## a-Al2O3 with a largely disordered LaMo metal gate, interfacial oxygen 7 nm⁻²
r2SCAN results
remark: a learned potential made the glass
vacuum work function of the electrode cleaved from the insulator: 2.765 eV

## a-Al2O3 with a largely disordered HfIr metal gate, interfacial oxygen 2 nm⁻²
r2SCAN results
remark: a learned potential made the glass
vacuum work function of the electrode cleaved from the insulator: 3.836 eV
work of separation W_sep without relaxation: 4.320 J/m²

## a-HfO2 with a largely disordered PbRh metal gate, interfacial oxygen 2 nm⁻²
r2SCAN results
remark: a learned potential made the glass
vacuum work function of the electrode cleaved from the insulator: 4.971 eV
work of separation W_sep without relaxation: 1.903 J/m²

## a-ZrO2 with a crystalline Zr3HfN4 metal gate
r2SCAN results
remark: a learned potential made the glass
vacuum work function of the electrode cleaved from the insulator: 2.323 eV
work of separation W_sep without relaxation: 2.600 J/m²

## crystalline Ru3Mo on amorphous HfO2
r2SCAN results
remark: a learned potential made the glass
vacuum work function of the electrode cleaved from the insulator: 4.727 eV
work of separation W_sep without relaxation: 1.994 J/m²

## crystalline Mo3AlN4 on amorphous Al2O3
r2SCAN results
remark: a learned potential made the glass
vacuum work function of the electrode cleaved from the insulator: 3.406 eV
work of separation W_sep without relaxation: 1.629 J/m²

## a-Al2O3 with a crystalline WAlC2 metal gate, interfacial oxygen 4.5 nm⁻²
r2SCAN results
remark: a learned potential made the glass
vacuum work function of the electrode cleaved from the insulator: 4.957 eV

## a-HfO2 with a crystalline WZrC2 metal gate, interfacial oxygen 7 nm⁻²
r2SCAN results
remark: a learned potential made the glass
vacuum work function of the electrode cleaved from the insulator: 5.073 eV